DFT results

Task: estimate the PBEsol result for La3Sb2Te (space group P-3m1, no. 164) (on the lattice of Y3Sb2Te).
Answer: ab-plane electron-phonon resistivity at room temperature 19.34 μΩ·cm, c-axis resistivity due to electron-phonon scattering at room temperature 18.89 μΩ·cm, electron-phonon mass enhancement parameter λ 0.209 and electron mean free path at room temperature 12.52 nm

Q: What does r²SCAN give for PtLaGe3 (space group I4mm, no. 107)?
A: The ab-plane electron-phonon resistivity at room temperature is 15.49 μΩ·cm, the c-axis resistivity due to electron-phonon scattering at room temperature is 41.87 μΩ·cm, the electron-phonon mass enhancement parameter λ is 0.361 and the electron mean free path at room temperature is 10.60 nm.

Task: estimate the r²SCAN result for ScPdAg (space group I4mm) (on the lattice of ScAuAg).
Answer: ab-plane electron-phonon resistivity at room temperature 17.89 μΩ·cm, c-axis resistivity due to electron-phonon scattering at room temperature 13.92 μΩ·cm, electron-phonon mass enhancement parameter λ 0.265 and electron mean free path at room temperature 8.779 nm

Q: What does r²SCAN give for TiZrGe (space group P-62m, no. 189)?
A: The ab-plane electron-phonon resistivity at room temperature is 85.12 μΩ·cm, the c-axis resistivity due to electron-phonon scattering at room temperature is 18.85 μΩ·cm, the electron-phonon mass enhancement parameter λ is 0.204 and the electron mean free path at room temperature is 6.576 nm.

Task: estimate the PBEsol result for Li3Zn (space group I4/mmm, no. 139).
Answer: ab-plane electron-phonon resistivity at room temperature 12.84 μΩ·cm, c-axis resistivity due to electron-phonon scattering at room temperature 13.30 μΩ·cm, electron-phonon mass enhancement parameter λ 0.519 and electron mean free path at room temperature 7.456 nm

Task: estimate the r²SCAN result for ZnCuLa2Si2 (space group P-6m2, no. 187).
Answer: ab-plane electron-phonon resistivity at room temperature 84.27 μΩ·cm, c-axis resistivity due to electron-phonon scattering at room temperature 969.3 μΩ·cm, electron-phonon mass enhancement parameter λ 0.750 and electron mean free path at room temperature 2.025 nm

Q: What does r²SCAN give for GaRu2Y3 (space group P4/mmm, no. 123)?
A: The ab-plane electron-phonon resistivity at room temperature is 9.902 μΩ·cm, the c-axis resistivity due to electron-phonon scattering at room temperature is 24.64 μΩ·cm, the electron-phonon mass enhancement parameter λ is 0.346 and the electron mean free path at room temperature is 11.54 nm.

Q: What does PBEsol give for Sn2Cu4Ti3 (space group P-62m, no. 189) (remark: doubtful)?
A: The ab-plane electron-phonon resistivity at room temperature is 265.5 μΩ·cm, the c-axis resistivity due to electron-phonon scattering at room temperature is 90.77 μΩ·cm, the electron-phonon mass enhancement parameter λ is 0.398 and the electron mean free path at room temperature is 2.100 nm.

Task: estimate the r²SCAN result for Sc3CuIn2Al3 (space group P-62m).
Answer: ab-plane electron-phonon resistivity at room temperature 29.77 μΩ·cm, c-axis resistivity due to electron-phonon scattering at room temperature 70.03 μΩ·cm, electron-phonon mass enhancement parameter λ 0.337 and electron mean free path at room temperature 6.199 nm

Q: What does r²SCAN give for ZnYSi (space group I4_1md, no. 109) (on the lattice of LaZnSi)?
A: The ab-plane electron-phonon resistivity at room temperature is 43.54 μΩ·cm, the c-axis resistivity due to electron-phonon scattering at room temperature is 44.25 μΩ·cm, the electron-phonon mass enhancement parameter λ is 0.553 and the electron mean free path at room temperature is 4.417 nm.

Q: What does PBEsol give for Mo2Ti3Nb4 (space group P-3m1, no. 164) (remark: doubtful)?
A: The ab-plane electron-phonon resistivity at room temperature is 57.47 μΩ·cm, the c-axis resistivity due to electron-phonon scattering at room temperature is 53.69 μΩ·cm, the electron-phonon mass enhancement parameter λ is 1.146 and the electron mean free path at room temperature is 1.490 nm.

Q: What does r²SCAN give for SrLaGe4 (space group I-4m2)?
A: The ab-plane electron-phonon resistivity at room temperature is 77.25 μΩ·cm, the c-axis resistivity due to electron-phonon scattering at room temperature is 105.0 μΩ·cm, the electron-phonon mass enhancement parameter λ is 0.948 and the electron mean free path at room temperature is 3.210 nm.